Simulation summary

crystal	space group	case	functional	remark	result
electron-impact ion-pair formation from gas-phase SeOF3 giving SeOF2⁺ and F⁻	-	-	B2GP-PLYP-D3(BJ)//ωB97X-D3(BJ)	not checked against measurements	thermochemical threshold energy at 0 K 9.35 eV
ZrO2	P42/nmc	vanadium (V, which isn't a vacancy) on Zr's site	DD-RSH-CAM	a charge may not be stable; this method missed its lab check on levels	zero phonon line (electron capture at charge 0) 3.67 eV; relaxation energy (electron capture at charge 0) 1.64 eV; mean phonon energy (electron capture at charge 0) 76 meV; lower bound on the Huang Rhys factor (electron capture at charge 0) 21.6; classical barrier to nonradiative capture (electron capture at charge 0) 0.63 eV; emission peak if radiative (electron capture at charge 0) 2.03 eV